DFT results

Crystal & Symmetry & Functional & Remark & Magnetic moment [μB/atom] \\
\hline
trigonal intermetallic LiCo₁₄Ni₆ & P3̄m1 & DFT-r2SCAN & the magnetic order is undecided & 1.4 \\
orthorhombic In₂NH₂S₂Cl & Pmmn & HSE06+D3 & - & 0.0 \\